DFT results

Calculations on an ordered alloy with Sb on 1 of 8 As sites in GaAs (#216) (F4̄3m Ga₈As₇Sb cell, zero net charge, [111] tensile loading, transverse and shear stresses relaxed) with r²SCAN yield a σ_true (tension, ε = 15%) of 12.2 GPa, a σ_true (tension, ε = 16.2%) of 12.1 GPa and a σ_true (tension, ε = 17.5%) of 11.7 GPa.

Calculations on trigonal HfS₂ (#164) (1T polytype, pulled in tension in the [101̄0] direction, other stresses relaxed) with optB88-vdW (remark: past the first instability in r2SCAN+rVV10) yield a σ_true (tension, ε = 15%) of 14.6 GPa, a σ_true (tension, ε = 17.5%) of 15.8 GPa, a σ_true (tension, ε = 20%) of 16.4 GPa, a σ_true (tension, ε = 22.5%) of 16.7 GPa, a σ_true (tension, ε = 25%) of 16.6 GPa and a σ_true (tension, ε = 27.5%) of 16.3 GPa.

Calculations on an ordered alloy with Al on 1 of 16 Ge sites in Ge (#227) (F4̄3m Ge₁₅Al cell, zero net charge, [111] tensile loading, transverse and shear stresses relaxed) with RPBE yield a σ_true (tension, ε = 1%) of 1.03 GPa, a σ_true (tension, ε = 2.5%) of 2.33 GPa, a σ_true (tension, ε = 5%) of 4.76 GPa, a σ_true (tension, ε = 7.5%) of 6.83 GPa, a σ_true (tension, ε = 10%) of 8.65 GPa and a σ_true (tension, ε = 12.5%) of 9.88 GPa.

With r²SCAN, we obtain for Au (Fm-3m) (in tension along [100], other stresses relaxed) (remark: past the first instability in r2SCAN) a σ_true (tension, ε = 7.5%) of 3.53 GPa.